Q: What does r2SCAN+rVV10 give for C14H18Cu2N2O14 (P-1, triclinic)?
A: The G-modulus is 14.0 GPa, the E is 36.1 GPa, the Poisson's ratio σ is 0.29, the density ρ is 2.06 g/cm3, the bulk modulus (K) is 21.3 GPa and the elastic anisotropy (universal index) is 6.3.

Task: estimate the r2SCAN result for La2NiSn6 (Amm2).
Answer: G-modulus 42.1 GPa, E 104 GPa, Poisson's ratio σ 0.23, density ρ 7.25 g/cm3, bulk modulus (K) 65.3 GPa and elastic anisotropy (universal index) 0.12